Computed values

## Er2Ru3AuSn2 (P-4m2, tetragonal)
PET-OMat-S (machine-learned potential) results
ΔEf: -0.4 eV per atom

## W2B2C (Imm2, orthorhombic)
DFT (r2SCAN) results
remark: doubtful: the cell and its end members may not have kept one structure
E_mix (ref. W2B3 and W2C3, both Imm2): 272.2 meV atom⁻¹

## HfMoSi4 (P4/mmm, tetragonal), (101) slab, 12.0 Å thick
PET-MAD-S 1.6 (machine-learned potential) results
surface energy γ: 1.9 J/m²

## InAl3B2P6 (P1, triclinic), Ge_In, site fraction 1/4
PET-OMat-S+D3(BJ) (machine-learned potential) results
ΔE_sub: -0.3 eV